Simulation summary

DFT-LDA run on anatase-phase TiO2, (101) film biaxially strained by -3%, C2/m structure, indexed on the parent anatase cell, single domain, clamped at constant strain, 0 K (remark: the same calculation in r2SCAN+rVV10 missed its lab check) finished: average static dielectric constant = 37.4, static dielectric constant perpendicular to the film = 55.2, static dielectric tensor component εaa = 53.6, static κ along the b axis = 34.5, static relative permittivity along the c axis = 24.0